[derived from G₀W₀@HSE06] MgBe2Se3 (space group Fdd2, No. 43), start: HSE06: band gap increase from HSE06 to G0W0 = 0.98 eV
[derived from G₀W₀@HSE06] ordered Mg0.25Hg0.25Zn0.5S (space group I-42m, No. 121): band gap increase from HSE06 to G0W0 = 0.61 eV
[derived from G₀W₀@HSE06] magnesium carbodiimide (space group I-42d, No. 122): band gap increase from HSE06 to G0W0 = 1.76 eV
[derived from G₀W₀@HSE06] Rb2Pb2S3 (space group I213): band gap increase from HSE06 to G0W0 = 0.71 eV
[derived from G₀W₀@HSE06] dithallium tritelluride (space group C2/c, No. 15): band gap increase from HSE06 to G0W0 = 0.08 eV
[derived from G₀W₀@HSE06] Tl2Ge2Se5 (space group C2/c, No. 15): band gap increase from HSE06 to G0W0 = 0.54 eV
[derived from G₀W₀@HSE06] ordered Ga0.5Al0.5N (space group P3m1, No. 156): band gap increase from HSE06 to G0W0 = 0.80 eV
[derived from G₀W₀@HSE06] LaBi2O4Cl (space group P2_1/c, No. 14), start: HSE06: band gap increase from HSE06 to G0W0 = 0.60 eV
[derived from G₀W₀@HSE06] In2GeTe (space group I-42d): band gap increase from HSE06 to G0W0 = 0.08 eV
[derived from G₀W₀@HSE06] cubic perovskite barium metastannate: band gap increase from HSE06 to G0W0 = 0.91 eV
[derived from G₀W₀@HSE06] zinc-blende InP (space group F-43m): band gap increase from HSE06 to G0W0 = 0.17 eV
[derived from G₀W₀@HSE06] sanmartinite (zinc tungsten oxide): band gap increase from HSE06 to G0W0 = 0.45 eV
[derived from G₀W₀@HSE06] Ca4N2S (space group Cmcm): band gap increase from HSE06 to G0W0 = 0.43 eV
[derived from G₀W₀@HSE06] BaLaF5 (space group C2/c): band gap increase from HSE06 to G0W0 = 2.23 eV
[derived from G₀W₀@HSE06] HgZn2Se3 (space group Cc, No. 9): band gap increase from HSE06 to G0W0 = 0.37 eV
[derived from G₀W₀@HSE06] ordered ZnTe0.5Se0.5 (space group P-4m2, No. 115): band gap increase from HSE06 to G0W0 = 0.49 eV
[derived from G₀W₀@HSE06] MgHgZn2Se4 (space group I-42m): band gap increase from HSE06 to G0W0 = 0.50 eV
[derived from G₀W₀@HSE06] Ca3Al2N4 (space group C2/c, No. 15): band gap increase from HSE06 to G0W0 = 0.96 eV
[derived from G₀W₀@HSE06] ordered ZnSe0.8S0.2 (space group I-4, No. 82): band gap increase from HSE06 to G0W0 = 0.57 eV
[derived from G₀W₀@HSE06] MgAl2SnN4 (space group I-42m, No. 121): band gap increase from HSE06 to G0W0 = 0.76 eV
[derived from G₀W₀@HSE06] Na2Sn2O3 (space group I2_13, No. 199): band gap increase from HSE06 to G0W0 = 0.59 eV
[derived from G₀W₀@HSE06] YTa3O9 (space group P2_1/m, No. 11): band gap increase from HSE06 to G0W0 = 0.72 eV
[derived from G₀W₀@HSE06] ordered Mg0.75Hg0.25S (space group P-43m, No. 215): band gap increase from HSE06 to G0W0 = 0.85 eV
[derived from G₀W₀@HSE06] ordered PtSe0.25S0.75 (space group P-4m2, No. 115): band gap increase from HSE06 to G0W0 = 0.14 eV